1. C54 TiSi2(001) (Fddd), slab thickness = 6.4 Å: DFT (PBEsol) avg. NN distance rNN 2.530 Å, distance between the top and bottom atomic planes of the slab 4.308 Å, closest atom–atom distance 2.512 Å
2. Be2Cd2HgTe5(11-20) (R3m), slab thickness = 8.6 Å: DFT-LDA avg. NN distance rNN 2.556 Å, distance between the top and bottom atomic planes of the slab 7.548 Å, closest atom–atom distance 2.348 Å
3. MgZn4S5, (11-20) slab, ~8 Å thick, indexed on the ordered crystal's axes, outermost S replaced by Se: DFT (PBE) avg. NN distance rNN 2.354 Å, thickness d from the bottommost to the topmost atom 6.758 Å, nearest-neighbour distance from a substitution site to the rest of the slab 2.387 Å
4. TaMo(010) (Cmmm), slab thickness = 9.3 Å: DFT (PBE) avg. NN distance rNN 2.742 Å, distance between the top and bottom atomic planes of the slab 6.994 Å, closest atom–atom distance 2.717 Å
5. WMoSi4 (Pmmn), (010) surface, 11.8 Å film: DFT (PBE) avg. NN distance rNN 2.564 Å, distance between the top and bottom atomic planes of the slab 10.29 Å, closest atom–atom distance 2.524 Å
6. LiPd(11-20) (P-6m2), slab thickness = 6.9 Å: DFT (PBEsol) avg. NN distance rNN 2.580 Å, distance between the top and bottom atomic planes of the slab 6.020 Å, closest atom–atom distance 2.495 Å
7. L12 Fe3Pt(111), slab thickness = 6.4 Å: DFT (PBEsol) avg. NN distance rNN 2.575 Å, distance between the top and bottom atomic planes of the slab 4.288 Å, closest atom–atom distance 2.558 Å
8. WSi2, (101) slab, t ≈ 9 Å, outermost Si atoms replaced with Ge: DFT (PBEsol) avg. NN distance rNN 2.570 Å, thickness d from the bottommost to the topmost atom 7.992 Å, nearest-neighbour distance from a substitution site to the rest of the slab 2.628 Å
9. SrCaF4(101) (P4/mmm), slab thickness = 9.7 Å: DFT (PBEsol) avg. NN distance rNN 2.383 Å, distance between the top and bottom atomic planes of the slab 8.093 Å, closest atom–atom distance 2.347 Å
10. SnGeSb4Te8 (Cm), atomically thin sheet, thickness of 2 layers: PBE+D3(BJ) avg. NN distance rNN 2.975 Å, thickness d from the bottommost to the topmost atom 24.96 Å, average interlayer spacing 13.80 Å
11. theta-Al2Cu(101), slab thickness = 7.6 Å: DFT (PBE) avg. NN distance rNN 2.513 Å, distance between the top and bottom atomic planes of the slab 6.277 Å, closest atom–atom distance 2.449 Å
12. SnGe2Se2Te(11-20) (P3m1), slab thickness = 4.2 Å: DFT (PBE) avg. NN distance rNN 2.674 Å, distance between the top and bottom atomic planes of the slab 2.036 Å, closest atom–atom distance 2.615 Å
13. Fe(111) (Fm-3m), slab thickness = 5.9 Å: DFT (PBEsol) (remark: doubtful) avg. NN distance rNN 2.354 Å, distance between the top and bottom atomic planes of the slab 3.802 Å, closest atom–atom distance 2.354 Å
14. Ga3Se2S, atomically thin sheet: DFT (PBE) avg. NN distance rNN 2.419 Å, thickness d from the bottommost to the topmost atom 4.907 Å, cell parameter a 6.509 Å, mean interatomic distance between selenium and its 3 nearest neighbouring atoms 2.497 Å, mean interatomic distance between sulfur and its 3 nearest neighbouring atoms 2.380 Å
15. bcc Nb(111), slab thickness = 13.2 Å: DFT (PBEsol) avg. NN distance rNN 2.716 Å, distance between the top and bottom atomic planes of the slab 11.61 Å, closest atom–atom distance 2.559 Å
16. rock-salt LiCl (Fm-3m), (110) surface, 16.1 Å film: DFT (PBEsol) (remark: doubtful) avg. NN distance rNN 2.454 Å, closest atom–atom distance 2.350 Å
17. Ni3Sn4(001) (C2/m), slab thickness = 14.9 Å: DFT-LDA avg. NN distance rNN 2.523 Å, distance between the top and bottom atomic planes of the slab 13.01 Å, closest atom–atom distance 2.437 Å
18. SiO2(010) (Pna21), slab thickness = 7.1 Å: DFT (PBEsol) avg. NN distance rNN 1.585 Å, distance between the top and bottom atomic planes of the slab 5.873 Å, closest atom–atom distance 1.521 Å
19. Nb2VN3(100) (Pmn21), slab thickness = 4.4 Å: DFT (PBE) avg. NN distance rNN 2.046 Å, distance between the top and bottom atomic planes of the slab 2.821 Å, closest atom–atom distance 1.963 Å
20. Pt3NiAl6(11-20) (P3m1), slab thickness = 4.2 Å: DFT (PBEsol) avg. NN distance rNN 2.492 Å, distance between the top and bottom atomic planes of the slab 2.139 Å, closest atom–atom distance 2.426 Å
21. CuPt-ordered Ga2PAs(11-20), slab thickness = 5.9 Å: DFT (PBEsol) avg. NN distance rNN 2.366 Å, distance between the top and bottom atomic planes of the slab 4.507 Å, closest atom–atom distance 2.321 Å
22. ScInO3(100) (C2/m), slab thickness = 17.3 Å: DFT (PBE) avg. NN distance rNN 2.081 Å, distance between the top and bottom atomic planes of the slab 15.91 Å, closest atom–atom distance 2.001 Å
23. Mg4ZnO5 (Immm), (001) surface, 7.5 Å film: DFT (PBE) avg. NN distance rNN 2.046 Å, distance between the top and bottom atomic planes of the slab 5.931 Å, closest atom–atom distance 2.004 Å
24. RhCo(11-20) (R-3m), slab thickness = 5.2 Å: DFT (PBEsol) avg. NN distance rNN 2.454 Å, distance between the top and bottom atomic planes of the slab 3.861 Å, closest atom–atom distance 2.422 Å